According to PBE0-D3(BJ), gaseous In(MeCp) has a shortest In–C bond distance between the central atom and a ligand of 2.600 angstrom, a maximum centre–ligand In–C bond distance of 2.630 angstrom, an IAO atomic charge at the In centre of 0.35 e and a QTAIM charge on the central In of 0.53 e.
At the ωB97X-D3(BJ) level, gaseous InMe2(CH2Ph) (name: (benzyl)dimethylindium) shows a min. In-C distance (centre to ligand) of 2.147 angstrom, a max. central atom-ligand distance d(In-C) of 2.178 angstrom, a narrowest C–In–C angle of 117 degrees and a θ$_{max}$(C–In–C) of 126 degrees.
At the ωB97X-D3(BJ) level, gaseous InMe(CF3)⁺ (singlet, cation of: methyl(trifluoromethyl)indium) shows a min. In-C distance (centre to ligand) of 2.086 angstrom, a max. central atom-ligand distance d(In-C) of 2.189 angstrom and a C-In-C bond angle of 180 degrees.
According to PBE0-D3(BJ), gaseous InCp3 has a shortest In–C bond distance between the central atom and a ligand of 2.231 angstrom, a maximum centre–ligand In–C bond distance of 3.345 angstrom, an IAO atomic charge at the In centre of 1.04 e and a QTAIM charge on the central In of 1.31 e.
According to PBE0-D3(BJ), gaseous InMe2Et has a shortest In–C bond distance between the central atom and a ligand of 2.166 angstrom, a maximum centre–ligand In–C bond distance of 2.176 angstrom, an IAO atomic charge at the In centre of 0.99 e and a QTAIM charge on the central In of 1.22 e.
At the ωB97X-D3(BJ) level, gaseous InMe2(dmp) (name: (3-dimethylaminopropyl)dimethylindium (DADI)) shows a min. In-C distance (centre to ligand) of 2.166 angstrom, a max. central atom-ligand distance d(In-C) of 2.181 angstrom, a R_In–N of 2.386 angstrom, a narrowest C–In–C angle of 118 degrees, a θ$_{max}$(C–In–C) of 121 degrees and a smallest C–In–N bond angle of 82 degrees.
According to ωB97X-D3(BJ), gaseous InMe2(OCH2CF3)⁻ (doublet, anion of: dimethyl(2,2,2-trifluoroethoxo)indium) has a min. In-C distance (centre to ligand) of 2.204 angstrom, a max. central atom-ligand distance d(In-C) of 2.219 angstrom, a R_In–O of 2.132 angstrom, a C-In-C bond angle of 115 degrees, a smallest C–In–O bond angle of 101 degrees and a maximum bond angle θ(C-In-O) of 102 degrees.
According to ωB97X-D3(BJ), gaseous InMe3(OH2) (name: aquatrimethylindium) has a min. In-C distance (centre to ligand) of 2.153 angstrom, a max. central atom-ligand distance d(In-C) of 2.165 angstrom, a R_In–O of 2.472 angstrom, a narrowest C–In–C angle of 118 degrees, a θ$_{max}$(C–In–C) of 120 degrees and a smallest C–In–O bond angle of 91 degrees.
At the PBE0-D3(BJ) level, gaseous [In(iPr)3]2 shows a shortest In–C bond distance between the central atom and a ligand of 2.197 angstrom, a maximum centre–ligand In–C bond distance of 2.255 angstrom, an IAO atomic charge at the In centre of 0.78 e, a QTAIM charge on the central In of 1.16 e and a M–M distance, where M is the central atom of 3.210 angstrom.
At the ωB97X-D3(BJ) level, gaseous InCpMe⁻ (singlet, rearranged, anion of: (cyclopentadienyl)(methyl)indium) shows a shortest In–C interatomic distance of 2.305 angstrom.
According to ωB97X-D3(BJ), gaseous InMe3(C2H4) (name: (ethylene)trimethylindium) has a min. In-C distance (centre to ligand) of 2.160 angstrom, a max. central atom-ligand distance d(In-C) of 2.871 angstrom, a narrowest C–In–C angle of 119 degrees, a θ$_{max}$(C–In–C) of 120 degrees, a smallest C-In-C2H4 angle of 92 degrees and a largest C-In-C2H4 angle of 96 degrees.
At the PBE0-D3(BJ) level, gaseous [InMe3]2 shows a shortest In–C bond distance between the central atom and a ligand of 2.155 angstrom, a maximum centre–ligand In–C bond distance of 2.705 angstrom, an IAO atomic charge at the In centre of 0.95 e, a QTAIM charge on the central In of 1.25 e and a M–M distance, where M is the central atom of 3.075 angstrom.
According to ωB97X-D3(BJ), gaseous In(EtCp)Me⁻ (singlet, rearranged, anion of: (ethylcyclopentadienyl)(methyl)indium) has a shortest In–C interatomic distance of 2.303 angstrom.
At the ωB97X-D3(BJ) level, gaseous InCpMe2⁻ (doublet, rearranged, anion of: (cyclopentadienyl)dimethylindium) shows a shortest In–C interatomic distance of 2.194 angstrom.
At the ωB97X-D3(BJ) level, gaseous InMe(dmp)⁺ (singlet, cation of: (3-dimethylaminopropyl)(methyl)indium) shows a min. In-C distance (centre to ligand) of 2.094 angstrom, a max. central atom-ligand distance d(In-C) of 2.110 angstrom, a R_In–N of 2.292 angstrom, a C-In-C bond angle of 166 degrees, a smallest C–In–N bond angle of 85 degrees and a maximum bond angle θ(C-In-N) of 109 degrees.
According to ωB97X-D3(BJ), gaseous InMe2Cl⁺ (doublet, cation of: chlorodimethylindium) has a min. In-C distance (centre to ligand) of 2.098 angstrom, a max. central atom-ligand distance d(In-C) of 2.515 angstrom, a R_In–Cl of 2.239 angstrom, a C-In-C bond angle of 104 degrees, a smallest C–In–Cl bond angle of 96 degrees and a maximum bond angle θ(C-In-Cl) of 160 degrees.
According to ωB97X-D3(BJ), gaseous InMeEt⁺ (singlet, cation of: ethyl(methyl)indium) has a min. In-C distance (centre to ligand) of 2.087 angstrom, a max. central atom-ligand distance d(In-C) of 2.103 angstrom and a C-In-C bond angle of 179 degrees.
According to ωB97X-D3(BJ), gaseous InMe3(NHMe2)⁻ (doublet, in loosely held pieces, anion of: (dimethylamine)trimethylindium) (remark: the ion is at best metastable) has a shortest In–C interatomic distance of 2.237 angstrom and a R_In–N of 3.863 angstrom.
At the ωB97X-D3(BJ) level, gaseous InMe2(AsH3)⁻ (singlet, anion of: (arsine)dimethylindium) shows a min. In-C distance (centre to ligand) of 2.287 angstrom, a max. central atom-ligand distance d(In-C) of 2.297 angstrom, a R_In–As of 3.627 angstrom, a smallest As–In–C bond angle of 65 degrees, a maximum bond angle θ(As-In-C) of 88 degrees and a C-In-C bond angle of 94 degrees.
According to ωB97X-D3(BJ), gaseous InMePh⁻ (singlet, anion of: methyl(phenyl)indium) has a min. In-C distance (centre to ligand) of 2.281 angstrom, a max. central atom-ligand distance d(In-C) of 2.304 angstrom and a C-In-C bond angle of 94 degrees.
According to ωB97X-D3(BJ), gaseous In(EtCp)Me2⁺ (doublet, rearranged, cation of: (ethylcyclopentadienyl)dimethylindium) has a shortest In–C interatomic distance of 2.099 angstrom.
According to ωB97X-D3(BJ), gaseous InMe2(iBu)⁺ (doublet, cation of: isobutyldimethylindium) has a min. In-C distance (centre to ligand) of 2.095 angstrom, a max. central atom-ligand distance d(In-C) of 2.525 angstrom, a narrowest C–In–C angle of 98 degrees and a θ$_{max}$(C–In–C) of 160 degrees.
At the ωB97X-D3(BJ) level, gaseous InMe(nPr)⁺ (singlet, cation of: methyl(propyl)indium) shows a min. In-C distance (centre to ligand) of 2.085 angstrom, a max. central atom-ligand distance d(In-C) of 2.103 angstrom and a C-In-C bond angle of 180 degrees.